Computed values

crystal & space group & method & result & expt. \\
\hline
Pt₄Sc₃YSb₄ & P-43m & HSE & calculated least direct gap 0.93 eV; calculated band gap with spin-orbit coupling 0.76 eV & - \\
Ca2MgZnAs2Se & R3m & HSE & calculated least direct gap 1.96 eV; calculated band gap with spin-orbit coupling 1.81 eV & - \\
ReTa₂RhBi₁₂O₂₈ & P1 & HSE & calculated least direct gap 1.92 eV; calculated band gap with spin-orbit coupling 1.83 eV; density 9.07 g/cm³; energy above competing phases 43 meV/atom & - \\
SnSi₂O₅ & Pnna & HSE & calculated least direct gap 4.60 eV; calculated band gap with spin-orbit coupling 4.59 eV; density 3.77 g/cm³; energy above competing phases 102 meV/atom & - \\
Mo₃Ta₂Mg₂N₈ & Cmcm & HSE & calculated least direct gap 1.20 eV & - \\
Co₃Mg₁₆O₁₉ & R-3 & HSE & calculated least direct gap 4.45 eV; density 4.07 g/cm³; energy above competing phases 5 meV/atom & - \\
Ca₃N₂ & C2/m & HSE & calculated least direct gap 1.30 eV & Ca3N2 (α, anti-bixbyite, Ia-3): band gap = 1.55 eV \\
Ti₆Zr₄Cs₈Si₆O₃₅Te & P1 & HSE & calculated least direct gap 3.77 eV & - \\
Al₂Mg₃Li₂Te₂Se₅ & P-3m1 & HSE & calculated least direct gap 2.22 eV & - \\
AlInZnO₄ & Cmcm & HSE & calculated least direct gap 3.51 eV; calculated band gap with spin-orbit coupling 3.34 eV & - \\
Sr2Ta2O7 & Cmcm & HSE & calculated least direct gap 4.46 eV & band gap = 4.6 eV (powder) \\
MgCuAgSiTe₃Se & Pc & HSE & calculated least direct gap 1.95 eV & - \\